V3Co3O (Fd-3m) was studied in DFT (r2SCAN), where its modulus of elasticity in shear equals 102 GPa and its Young's modulus equals 266 GPa.

MgAl7 (Fm-3m) was studied in DFT (r2SCAN), where its modulus of elasticity in shear equals 47 GPa and its Young's modulus equals 118 GPa.

Within DFT (r2SCAN), cubic Ba2CdTaO6 (Fm-3m) is found to have a modulus of elasticity in shear of 58 GPa and a Young's modulus of 151 GPa.

BePt4S5 (P-4m2) was studied in DFT (r2SCAN), where its modulus of elasticity in shear equals 39 GPa and its Young's modulus equals 107 GPa.

Within DFT (r2SCAN), primitive tetragonal YRh4B4 is found to have a modulus of elasticity in shear of 103 GPa and a Young's modulus of 270 GPa.

Within r2SCAN+rVV10, WBSe3 (P3m1) is found to have a modulus of elasticity in shear of 37 GPa and a Young's modulus of 89 GPa.

CsZn2P2 (I4/mmm) was studied in DFT (r2SCAN), where its modulus of elasticity in shear equals 22 GPa and its Young's modulus equals 54 GPa.

monoclinic Na3SrFe2(PO4)3 (C2/c) was studied in r2SCAN+U, where its modulus of elasticity in shear equals 40 GPa and its Young's modulus equals 103 GPa.

trigonal Sn2GeTe3 (P3m1) was studied in r2SCAN+rVV10, where its modulus of elasticity in shear equals 23 GPa and its Young's modulus equals 57 GPa.

Within r2SCAN+rVV10, hexagonal GaAl2Si2As3 (P63mc) is found to have a modulus of elasticity in shear of 50 GPa and a Young's modulus of 124 GPa.

Within DFT (r2SCAN), cubic V3RhN (Pm-3m) is found to have a modulus of elasticity in shear of 113 GPa and a Young's modulus of 294 GPa.

trigonal HgTe4 (P3121) was studied in r2SCAN+rVV10, where its modulus of elasticity in shear equals 16 GPa and its Young's modulus equals 38 GPa.

tetragonal ThBiSb (I4/mmm) was studied in DFT-PBEsol, where its modulus of elasticity in shear equals 34 GPa and its Young's modulus equals 89 GPa.

rhombohedral Ta2FeCoSnSb (R3m) was studied in r2SCAN+rVV10, where its modulus of elasticity in shear equals 99 GPa and its Young's modulus equals 254 GPa.

Within DFT (r2SCAN), rhombohedral Ti4Nb3C2N5 (R-3m) is found to have a modulus of elasticity in shear of 193 GPa and a Young's modulus of 478 GPa.

Sc4Rh3Ir (Im-3m) was studied in DFT (r2SCAN), where its modulus of elasticity in shear equals 65 GPa and its Young's modulus equals 172 GPa.